DFT results

Calculations on AlGa3As2N2 (Cmm2, orthorhombic) with r²SCAN yield a D(E) averaged from about 0.2 eV below to about 0.2 eV above EF of 0.103 states/eV per atom. Calculations on Tl2LiKO2 (Cm, monoclinic) with MACE-MPA-0 (machine-learned potential) yield a ΔEf of -1.11 eV per atom. Calculations on MoHfZr (I4mm, tetragonal) with GGA-PBEsol (remark: without LO-TO splitting) yield a highest phonon wavenumber at q = 0 (without LO–TO splitting) of 187 1/cm. Calculations on Fe2Co (Fd-3m) (on the lattice of Fe2Pd) with r²SCAN yield a theoretical electronic band gap of 0.00 eV. With evGW@r²SCAN, we obtain for fluorine (P6_3/m, hexagonal) (at 2 GPa) a theoretical electronic band gap of 13.64 eV. With HSE, we obtain for C15 Cr2Ti (+3% biaxial strain in the (001) plane, other dimensions held) a theoretical electronic band gap of 0.00 eV. With r²SCAN, we obtain for Pb2Ge2SeSTe2 (Pm, monoclinic) (remark: doubtful: the cells may differ in a second way, such as a distortion that only some of them made, so their differences needn't come from the stated change) a lowest zone-center optical phonon frequency (negative if imaginary) of 38.51 1/cm. Calculations on ZnCdAs2O7 (Cc) with MS-PBEl (remark: doubtful: it includes the strain energy of another functional's geometry) yield a ΔEf of -1.18 eV per atom. Calculations on Hg6SSe5 (P3m1, trigonal) (on the lattice of Cd6SSe5) with GGA-PBEsol yield a theoretical electronic band gap of 0.00 eV. Calculations on TiNaKRbOF5 (Imm2, orthorhombic) with r²SCAN (remark: doubtful) yield a directionally averaged hole effective mass (harmonic mean) of 3.791 m0. With GGA-PBEsol, we obtain for AuAlSSe (I212121) an average volume per atom of 22.0 Å3/atom. With GGA-PBEsol, we obtain for Sr2CuGa3 (Pmm2) a D(E) averaged from about 0.2 eV below to about 0.2 eV above EF of 0.621 states/eV per atom, an intraband plasma frequency ωp (isotropic average) of 4.586 eV and a (ρλ)_avg over directions of 13.78 10⁻¹⁶ Ω m².